## rock-salt SrO (space group Fm-3m, no. 225)
r2SCAN+rVV10 results
self-trapping energy of the hole polaron: 0.34 eV
hole polaron level depth (ε_pol − E_VBM): 1.28 eV